Simulation summary

| compound | space group | system | functional | result |
|---|---|---|---|---|
| CaF2-type NiSi2 | - | -1.5% equibiaxial strain in (001) | DFT-LDA | near-Fermi-level density of states (DOS, window half-width ≈ 0.2 eV) 0.287 states/eV per atom; ⟨vF⟩ 6.492 10⁵ m/s; strain-induced change in total energy 2.602 meV atom⁻¹; average in-plane stress (σxx + σyy)/2 (tensile > 0) -2.594 GPa |
| NbSiC2 | P3m1 | - | DFT (PBEsol) | ΔEf 0.13 eV/atom |